YScGe2 (space group Pmc2_1) was studied in LDA, where its D(E) averaged from about 0.4 eV below to about 0.4 eV above EF equals 0.522 states/eV per atom. Within r2SCAN, a Hf2WTiC4(11-20) slab (space group R3m) (film 7.9 angstroms in thickness) is found to have a D(E) averaged from about 0.2 eV below to about 0.2 eV above EF of 0.284 states/eV per atom. ThCr2Si2-type HoFe2Si2 was studied in PBEsol, where its atomic volume equals 14.4 Å³/atom. In2Ga2NAs3 (space group Pmm2) was studied in HSE06, where its computed energy band gap equals 0.00 eV. Co4PdPt4Ni4 (space group I4/m) was studied in PET-OMat-S (machine-learned potential), where its E_form equals -0.05 eV per atom. an elemental chromium(3 1 1) slab (space group Im-3m) (film 5.5 angstroms in thickness) was studied in MS1, where its D(E) averaged from about 0.2 eV below to about 0.2 eV above EF equals 0.923 states/eV per atom. Within r2SCAN, a Gd2S3-type scandium sesquioxide(1 0 0) slab (film 5.6 angstroms in thickness) is found to have a valence band maximum below the vacuum level of 7.04 eV. a Sc3Pd2Al3Si(10-10) slab (space group P-62m) (film 12.2 angstroms in thickness) was studied in r2SCAN, where its mean nearest-neighbour distance equals 2.648 Å, its height difference between the highest and lowest nuclei in the film equals 10.78 Å and its shortest nearest-neighbor distance equals 2.555 Å. A sheet of TaTi2Sn2Se10 (space group C2/m) (1 ML) was studied in rVV10, where its E_form equals -0.57 eV per atom. Within PBEsol, Ir substituting for Ca (Ir_Ca) in rock-salt burnt lime (on 1 of 16 sublattice sites) is found to have a computed energy of the lowest unoccupied state relative to the highest occupied state of 0.606 eV. In substituting for Ge (In_Ge) (12-fold site) in V10Ge7 (space group P-31m) (on 1 of 14 sublattice sites) was studied in HSE06 (remark: doubtful: this method may have relaxed the cell to another structure than the given one), where its D(E) averaged from about 0.4 eV below to about 0.4 eV above EF equals 0.450 states/eV per atom. Within Stillinger-Weber (force field), Cd3HgSe2S2 (space group Amm2) is found to have a compression modulus of 58 GPa. a Ti2Nb3N5(0 1 0) slab (space group C2/m) (film 8.6 angstroms in thickness) was studied in BLYP, where its vacuum work function equals 2.46 eV. a zircon-type EuCrO4(1 0 0) slab (film 10.9 angstroms in thickness) was studied in PBEsol, where its vacuum work function equals 4.70 eV. Within PBEsol, a EuRh2Ge2(1 0 0) slab (space group I4/mmm) (film 8.2 angstroms in thickness) is found to have a vacuum work function of 4.06 eV. Within HISS, the (010) surface of Cs2HOCl (space group P21/m) (9.3 Å film) is found to have a computed energy band gap of 5.31 eV. Within PBEsol, YZr4Ru5 (space group P4/mmm) is found to have an elastic stiffness c33 of 324.8 GPa, an elastic stiffness c44 of 62.60 GPa, a polycrystalline Poisson's ratio ν (Hill average) of 0.303, an isotropic aggregate VP of 5.570 km/s, an isotropic aggregate VS of 2.959 km/s and a Debye temperature derived from elastic moduli of 380.6 K. MgInAlTe4 (space group I-4) was studied in r2SCAN, where its lattice parameter a equals 6.236 Å and its unit cell dimension c equals 12.34 Å. A neutral S monovacancy (v_S) (site 2 of 9) in Hf4VS9Te (space group P3m1) (supercell size: 45 atoms) was studied in PBEsol+DMFT, where its highest long-lived on-site d-electron moment in the paramagnetic (PM) phase equals 1.620 μB and its max. instantaneous d moment equals 2.315 μB. Ge substituting for Bi (Ge_Bi) (8-fold site) in BaCaZnBi2 (space group Cmc2_1) (on 1 of 12 sublattice sites) was studied in LDA (remark: doubtful: it includes the strain energy of another functional's geometry), where its substitution energy E_sub equals 0.59 eV. Within r2SCAN+D3(BJ), a neutral O vacancy (6-fold site) in Ba2Sc2O5 (space group Ima2) (36-atom cell, from the pure elements) is found to have a formation enthalpy of 6.73 eV. Within WC, Ti4O5 (space group I4/m) is found to have a D(E) averaged from about 0.4 eV below to about 0.4 eV above EF of 0.497 states/eV per atom. Tl substituting for Pb (Tl_Pb) (site 2 of 2) in ordered Cs1.5Rb0.5CdPb (space group Pm) (on 1 of 8 sublattice sites) was studied in PBEsol, where its computed energy of the lowest unoccupied state relative to the highest occupied state equals 0.000 eV. A neutral Mg-on-Sr antisite (Mg_Sr) in Sr2MgGa3Sn4 (space group P-4m2) (supercell size: 30 atoms) was studied in PBEsol, where its D(E) averaged from about 0.4 eV below to about 0.4 eV above EF equals 0.393 states/eV per atom. Within OFR2, a neutral Ru monovacancy (V_Ru) in MgRuFeP2 (space group I-4m2) (25 atoms per supercell, pure elements as reference) is found to have a formation enthalpy of 1.07 eV. Within PBEsol, a neutral Zn vacancy in MgZnO2 (space group P63mc) (32-atom cell) is found to have a M_tot per cell of 1.968 μB and a largest atomic spin magnetic moment of 0.396 μB. MgLa2FeSe5S (space group P1) was studied in PBEsol+DMFT, where its computed energy band gap equals 0.00 eV. a CrIr5(1 1 0) slab (space group P4/mmm) (film 5.7 angstroms in thickness) was studied in PBEsol (remark: doubtful), where its surface energy γ equals 3.41 J/m². W2Co3Ni3 (space group R32) was studied in LAK, where its D(E) averaged from about 0.4 eV below to about 0.4 eV above EF equals 0.746 states/eV per atom. P substituting for As (P_As) in B3As2Sb (space group I-4m2) (on 1 of 10 sublattice sites) was studied in r2SCAN, where its substitution energy E_sub equals -0.53 eV. tetradymite-type Sb2SeTe2 (space group R-3m) was studied in MS0, where its computed energy of the lowest unoccupied state relative to the highest occupied state equals 0.066 eV. Within r2SCAN, Al substituting for W (Al_W) in δ-tungsten mononitride (space group P-6m2) (on 1 of 18 sublattice sites) is found to have a lattice parameter a of 2.852 Å, a unit cell dimension c of 2.872 Å, an avg. dopant–NN distance (6 neighbors) of 2.128 Å and a lattice volume change on a per-atom basis of -0.697 %.